Computed values

crystal; symmetry; system; functional; remark; result; observed
BC8 silicon; -; (110) surface, 7.0 Å slab, dangling bonds saturated with H; rSCAN; -; calculated smallest direct gap 1.348 eV; bulk Si (BC8, Ia-3): band gap 0.03 eV (direct)
CsCl-type SiCo; Pm-3m; Ag substituting for Co, 1 in 16; PBE; -; substitution energy 3.34 eV; -
ordered SbOBr₀.₅I₀.₅; P4mm; 2D slab, layer number N = 1; HSE06; doubtful; electron affinity 4.96 eV; -
C54 titanium digermanide; Fddd; (010) surface, 8.5 Å thick film; PBEsol; -; work function 4.48 eV; -
chromium(II) fluoride; P2₁/c; (001) surface, 7.1 Å thick film; r2SCAN; -; largest spin moment on one atom 3.806 μB; -
ordered Ge₀.₅Si₂.₅N₄; Pm; Bi_Si (site 5 of 5), substituted fraction x = 1/15; PBE; -; "lattice constant a 7.895 Å; lattice constant b 3.017 Å; lattice constant c 7.838 Å; mean distance from the doped site to its 4 nearest neighbours 2.132 Å; change in volume per atom 3.777 %"; -
SnIn₃Au₂; R3m; As_Sn, substituted fraction x = 1/4; PET-MAD-S 1.6 (machine-learned potential); -; substitution energy 0.41 eV; -
Hf5CN4; I4/m; neutral Hf vacancy (next to 2 C and 4 N), 30-atom cell, from the pure elements; LDA; doubtful: it includes the strain energy of another functional's geometry; defect formation energy 4.30 eV; -
Co₂Fe₃Ti; Cmmm; -; AM05; doubtful; net moment 1.55 μB per atom; -
AuPt₃; Pm3̄m; -; PW91; -; volume 16.3 Å³ per atom; -
vanadium pentoxide; -; thin film exposing the (010) face, roughly 12 Å in thickness, outermost O sites occupied by Se; PBE; -; calculated smallest direct gap 1.050 eV; -
ordered MgGe₀.₅Si₀.₅N₂; Pc; -; RPBE+D3; -; calculated band gap 3.53 eV; -
NiPdGe; P4/nmm; (001) surface, 12.4 Å thick film; PBE; -; surface energy 1.05 J/m²; -
ScIn2Al3N6; P31m; neutral In vacancy, 36-atom cell; PBEsol; -; "mean outward shift of the defect site's first shell of neighbours 0.022 Å; largest shift of a host atom 0.195 Å"; -
wurtzite InN; P63mc; (10-10) surface, 6.1 Å film; PBEsol; -; surface energy 1.28 J/m²; -
tetragonal hafnium oxide; -; (100) surface, 9.0 Å thick film; HSE06@PBE; -; electron affinity 1.49 eV; HfO2 (phase not stated): electron affinity 2.5 eV
rock-salt strontium oxide; -; (001) surface, 10.4 Å thick film; PBEsol; -; electron affinity 1.14 eV; SrO (Fm-3m): electron affinity 1 eV
ordered Ge₀.₅Si₀.₅O₂; Cmmm; (010) surface, 12.2 Å thick film; LDA; -; ionization potential 8.08 eV; -
ordered Ga₀.₅Al₀.₅As; P3m1; -; PBE; doubtful: it includes the strain energy of another functional's geometry; energy of formation -0.40 eV per atom; -
indium arsenide; -; thin film exposing the (110) face, roughly 13 Å in thickness, outermost As sites occupied by Sb; PBE; -; calculated smallest direct gap 0.261 eV; -
MoNbS₄; -; As_S (next to 2 Mo and 1 Nb) in a sheet, 12.5% As doping; r²SCAN+rVV10; -; work function 6.08 eV; -
Ni₂Pt; P3̄m1; Al_Ni, 5.56% Al doping; PBEsol; -; "lattice constant a 2.629 Å; lattice constant c 6.184 Å; mean distance from the doped site to its 12 nearest neighbours 2.584 Å; change in volume per atom 0.479 %"; -
cubic silver oxide; Pn3̄m; (111) surface, 5.4 Å thick film; BLYP; -; ionization potential 5.12 eV; -
B3 magnesium oxide; -; -; HSE06; -; "calculated widest gap near the Fermi level 5.289 eV; calculated gap between filled and empty levels 5.289 eV"; MgO (rock salt, Fm-3m): band gap 7.7 eV